Simulation summary

Task: estimate the r2SCAN+rVV10 result for triclinic C16H12Br2F2S2 [P-1].
Answer: electron effective mass at 10° from the b axis 0.72 mₑ, electron effective mass in a direction tilted 9 degrees from the perpendicular to the ab plane 2.4 mₑ and electron eff. mass (15° off the (100) normal) 2.8 mₑ

Q: What does r²SCAN give for hexagonal Sc4C2SbS [P-6m2]?
A: The modulus of rigidity is 78.1 GPa, the Young's modulus is 192 GPa, the Poisson's coefficient ν is 0.23, the crystallographic density Dx is 4.45 g/cm3, the K is 117 GPa and the universal anisotropy index A^U is 0.03.

Task: estimate the r2SCAN+rVV10 result for Na3Cr2TiTe6 [C2/m].
Answer: net magnetization 0.26 T

Q: What does r²SCAN give for rhombohedral ScCu4ZnGa2 [R-3m]?
A: The DOS at the Fermi level is 0.43 per eV per atom.